crystal & space group & case & functional & remark & result \\
\hline
Si2S3Cl2 & C2/m & - & optB86b-vdW & - & barrier to sliding 0.80 meV/Å²; barrier to sliding, at the harder gap if there are two 1.18 meV/Å² \\
NiPd₂Pt₂ & P4/mmm, tetragonal & (105) facet & r²SCAN & - & work function 5.21 eV \\
LuCuZn2O4 & R-3m & - & r²SCAN & - & magnetic moment 0.00 μB/atom \\
MnNiAl₂ & P-3m1, trigonal & - & r²SCAN & - & volume 13.7 Å³/atom \\
ScWC₂ & Pnma, orthorhombic & - & r²SCAN & - & magnetic moment 0.00 μB/atom \\
Na₂Sn₃B₃N₃Se₄ & P321, trigonal & - & HSE06 & - & calculated band gap 0.67 eV \\
RhTi₃Se₆ & P-31m, trigonal & (0001) facet & r²SCAN & on (0001), with the saddle 0.15 eV below the gas & barrier to splitting gaseous H2 in r2SCAN 0 eV \\
Hf₅Pt₂Cu₃In₃Sn₂ & P6₃mc, hexagonal & - & r²SCAN+rVV10 & - & formation energy -0.50 eV/atom \\